Simulation summary

Task: estimate the transition-state theory on rev-vdW-DF2//r2SCAN+rVV10 result for the etch step (*O)Si(OH)3 + HF(g) → *OH + SiF(OH)3(g) (HF breaking the last Si-O back bond; once the site has reacted with 1 H2O) on geminal-silanol-terminated α-quartz SiO$_2$(0001) (9.7 OH nm⁻²) (in-plane cell area of 1.44 nm²) (remark: r2SCAN+rVV10 missed its lab check on barriers).
Answer: log10 of the rate of crossing the barrier in s⁻¹ (from the gas at 1 Torr, per free site, 25 °C) -11.4, log10 of the rate of crossing the barrier in s⁻¹ (from the gas at 1 Torr, per free site, 250 °C) -5.6, log10 of the rate of crossing the barrier in s⁻¹ (from the gas at 1 Torr, per free site, 600 °C) -2.5, log10 of the rate constant of crossing the barrier in s⁻¹ (from the adsorbed state, 25 °C) -5.6 and log10 of the rate constant of crossing the barrier in s⁻¹ (from the adsorbed state, 250 °C) 1.8

Q: What does transition-state theory on HSE06-D3(BJ)//r2SCAN+rVV10 give for the etch step Cl2(g) → Cl (on a further Si) + Cl (on the site's own Si and its neighbour H), with the surface's Si-H (the named bond) parted (the first reaction of Cl2 near the Si-H end group's bond of (*Si)(*SiH)2SiH) on H-terminated Si(110) (one H per surface Si atom) (in-plane cell area of 1.25 nm²) (remark: r2SCAN+rVV10 missed its lab check on barriers; a lower path may exist; another bond may react more easily)?
A: The log10 of the rate of crossing the barrier in s⁻¹ (from the gas at 1 Torr, per free site, 25 °C) is -2.0, the log10 of the rate of crossing the barrier in s⁻¹ (from the gas at 1 Torr, per free site, 250 °C) is 0.2, the log10 of the rate of crossing the barrier in s⁻¹ (from the gas at 1 Torr, per free site, 600 °C) is 1.5, the log10 of the rate constant of crossing the barrier in s⁻¹ (from the adsorbed state, 25 °C) is 4.8 and the log10 of the rate constant of crossing the barrier in s⁻¹ (from the adsorbed state, 250 °C) is 8.1.

Task: estimate the transition-state theory on ωB97M-V//r2SCAN+rVV10 result for the reaction Si3H8(g) + H* → SiH3* + Si2H6(g) (exchange with a surface group; the molecule's Si atom gives one of its own H atoms to the leaving group, and takes the surface's) at a surface Ge atom next to Ge on hydrogen-covered silicon (001) 2×1 surface (surface supercell of 2.36 nm²) (remark: not checked against measurements).
Answer: log10 of the rate of crossing the barrier in s⁻¹ (from the gas at 1 Torr, per free site, 400 °C) -9.5, log10 of the rate of crossing the barrier in s⁻¹ (from the gas at 1 Torr, per free site, 600 °C) -6.9, log10 of the rate of crossing the barrier in s⁻¹ (from the gas at 1 Torr, per free site, 800 °C) -5.2, log10 of the rate of crossing the barrier in s⁻¹ (from the gas at 1 Torr, per free site, 1000 °C) -4.1, log10 of the rate constant of crossing the barrier in s⁻¹ (from the adsorbed state, 400 °C) -1.8 and log10 of the rate constant of crossing the barrier in s⁻¹ (from the adsorbed state, 600 °C) 1.6

Task: estimate the transition-state theory on r2SCAN+rVV10 result for the etch step (*N)2(*NH)SiF + HF(g) → (*N)(*NH)SiF2 + *NH (HF breaking the Si-N back bond (to *N)) on (0001)-oriented β-Si$_3$N$_4$ covered by OH and NH species at respective areal densities of 6.0 and 6.0 per nm² (in-plane cell area of 1.50 nm²) (remark: this method missed its lab check on barriers; the saddle may be that of another motion; the surface is metastable, as it has a lower form).
Answer: log10 of the rate of crossing the barrier in s⁻¹ (from the gas at 1 Torr, per free site, 25 °C) -10.2, log10 of the rate of crossing the barrier in s⁻¹ (from the gas at 1 Torr, per free site, 250 °C) -5.1, log10 of the rate of crossing the barrier in s⁻¹ (from the gas at 1 Torr, per free site, 600 °C) -2.3, log10 of the rate constant of crossing the barrier in s⁻¹ (from the adsorbed state, 25 °C) -9.0, log10 of the rate constant of crossing the barrier in s⁻¹ (from the adsorbed state, 250 °C) -0.2 and log10 of the rate constant of crossing the barrier in s⁻¹ (from the adsorbed state, 600 °C) 4.5